DFT results

## boundary diffusion of Hf in hcp Ru along the (11$\bar{2}$1)[1$\bar{1}$00] symmetric tilt boundary
RPBE results
remark: the same calculation in r2SCAN missed its lab check
migration energy of the substitutional hafnium–ruthenium vacancy complex along [1$\bar{1}$00]: 1.73 eV
migration energy of the substitutional hafnium–ruthenium vacancy complex along [11$\bar{2}$$\bar{6}$]: 1.77 eV